DFT results

Formula & Case & Method & Remark & Core-level Ru 3d5/2 binding energy (from the Fermi level, calibrated to one measured line) [eV] & Core-level Ru 3d5/2 binding-energy shift (relative to the substrate's own line) [eV] \\
\hline
O(2×2)/Ru(0001) surface with hcp-site O at 1/4 ML coverage & surface Ru atom (bonded to O and 9 Ru, and to 2 C and Co of the adsorbate; 1.0 Å below the adsorbate-free surface's top heavy atom; one of 3 alike) beside intact adsorbed Co(CO)3(NO), areal coverage of 0.99 per square nanometer & RPBE ΔSCF on r2SCAN+rVV10 geometries & its lab check passed, but had no case like this & 280.22 & 0.22 \\